crystal; method; remark; E_seg relative to the most stable bulk Al site (negative = bound) [eV]
magnesium impurity diffusion along the Σ7 [1̄11](321) STGB of FCC aluminum; DFT (PBEsol); the same calculation in r2SCAN missed its lab check; -0.32